Compound & System & Theory & Remark & Mean length of the stretching bonds [Å] \\
\hline
Si(100)-(2×1):H with one H bonded to each Si of every dimer & band of the Si-H stretch of SiH bonded to three Si (one mode per cell) at the reacting site before the step Si-H* + Si(nPr)(OMe)3 → Si-Si(nPr)(OMe)2* + MeOH, lateral cell size 1.2 nm² & rev-vdW-DF2 & - & 1.505 \\
α-cristobalite SiO2(101) with 4.9 single silanols per nm² & band of the Si-O stretch of OH bonded to Si (mixed with the motion of the slab's own bonds; one mode per cell) at the reacting site after the step O-H* + InMe3 → O-InMe2* + CH4, 1.6 nm² cell & DFT (PBEsol) & the product may have lower forms & 1.638 \\